Simulation summary

crystal & symmetry & case & method & result \\
\hline
Sr7Mn4FeSb4O24 & P1 & - & HSE06 hybrid DFT & theoretical density 5.91 g cm⁻³; energy above the convex hull of competing phases 51 meV per atom \\
RhSnTe & Pbca & - & r2SCAN meta-GGA & modulus of rigidity 62 GPa; tensile modulus 156 GPa \\
ScPd6Ga & Cmmm, No. 65 & - & r2SCAN meta-GGA & net magnetic moment μ 0.00 μB per atom \\
LaPdSbO6 & P312, No. 149 & - & r2SCAN meta-GGA & net magnetic moment μ 0.00 μB per atom \\
Ca2Pt2Ga & C2/c, No. 15 & - & r2SCAN meta-GGA & average volume per atom 21.1 Å³/atom \\
Sn5SbTe4 & I4/mmm, No. 139 & - & r2SCAN meta-GGA & E_form -0.19 eV/atom \\
Ti2V2C3 & R-3m, No. 166 & rich: C & r2SCAN meta-GGA & surface energy of the most stable facet and termination in the C-rich limit 2.09 J m-2; work function of the most stable termination of the lowest-energy surface in the C-rich limit 4.38 eV \\
Ag7Ga5 & C2/m & - & r2SCAN+rVV10 & E_form 0.02 eV/atom \\